{"compound": "Si2Te3", "space_group": "R3", "method": "HSE06", "net moment [μB/atom]": 0.00}
{"compound": "CuNi6O12", "space_group": "Imm2", "method": "r2SCAN", "net moment [μB/atom]": 0.05}
{"compound": "Ba2Hg3S2", "space_group": "P4/nmm", "method": "r2SCAN", "net moment [μB/atom]": 0.00}
{"compound": "marshite (CuI)", "method": "r2SCAN+rVV10", "net moment [μB/atom]": 0.00}
{"compound": "La3Ti2Ge4N11", "space_group": "Pba2", "method": "r2SCAN", "net moment [μB/atom]": 0.00}
{"compound": "GaAlSi2As2", "space_group": "P3m1", "method": "r2SCAN", "net moment [μB/atom]": 0.00}
{"compound": "Li2BeGeS4", "space_group": "I-4", "method": "r2SCAN", "net moment [μB/atom]": 0.00}
{"compound": "BiThTe", "space_group": "P4/nmm", "method": "r2SCAN", "net moment [μB/atom]": 0.00}
{"compound": "KNaLiBaInTe3", "space_group": "P3m1", "method": "r2SCAN", "net moment [μB/atom]": 0.00}
{"compound": "Sc3ZrN3", "space_group": "Cm", "method": "r2SCAN", "net moment [μB/atom]": 0.00}
{"compound": "MgBeS2", "space_group": "I-42d", "method": "HSE06", "net moment [μB/atom]": 0.00}
{"compound": "BiSbTe3", "space_group": "C2/m", "method": "r2SCAN+rVV10", "net moment [μB/atom]": 0.00}
{"compound": "BaSrSn", "space_group": "Pnma", "method": "r2SCAN", "net moment [μB/atom]": 0.00}
{"compound": "LaSmTa2O8", "space_group": "C2", "method": "r2SCAN", "remark": "4f moments left out", "net moment [μB/atom]": 0.00}
{"compound": "Pt2Ga", "space_group": "I4/mmm", "method": "r2SCAN", "net moment [μB/atom]": 0.00}
{"compound": "CaMn4O5", "space_group": "I-4", "method": "r2SCAN+U", "net moment [μB/atom]": 0.00}
{"compound": "Ti2V3O10", "space_group": "Pmn21", "method": "HSEsol", "remark": "the magnetic order is undecided", "net moment [μB/atom]": 0.20}
{"compound": "Mg2HfZr3N6", "space_group": "C2", "method": "PBEsol", "net moment [μB/atom]": 0.00}
{"compound": "Tl2MnTeO6", "space_group": "P-31c", "method": "r2SCAN", "net moment [μB/atom]": 0.00}
{"compound": "ZrB12", "space_group": "Fm-3m", "method": "r2SCAN", "net moment [μB/atom]": 0.00}
{"compound": "ZnAl2GeN4", "space_group": "I-42m", "method": "r2SCAN", "net moment [μB/atom]": 0.00}
{"compound": "AlCrV2O8", "space_group": "C2/m", "method": "r2SCAN+U", "net moment [μB/atom]": 0.00}
{"compound": "Nb2N", "space_group": "P4/mmm", "method": "r2SCAN", "net moment [μB/atom]": 0.00}
{"compound": "CdTiO3", "space_group": "Pmc21", "method": "r2SCANh", "net moment [μB/atom]": 0.00}